Simulation summary

Compound & Space group & Method & Electronic band gap at the r2SCAN+SOC level [eV] \\
\hline
CdAu2F8 & P4/mcc & r2SCAN+SOC & 2.25 \\